Calculated properties

formula	system	functional	remark	minimum Ti–Si bond length [Å]	Ti-Si bond length (max) [Å]	Ti(surface)-Cl(adsorbate) bond distance [Å]	Ti(surface)-Si(adsorbate) bond distance [Å]
bare (001) surface of C54-TiSi$_2$	surface Ti atom (bonded to 8 Si, and to Cl and Si of the adsorbate; level with the adsorbate-free surface's top heavy atom; one of 2 alike) beside intact adsorbed SiCl2, surface coverage 0.64 nm⁻²	r2SCAN+rVV10	the thin slab distorts; the surface is metastable, as it has a lower form; at best metastable, as a reacted form is lower	2.55	3.03	2.80	2.84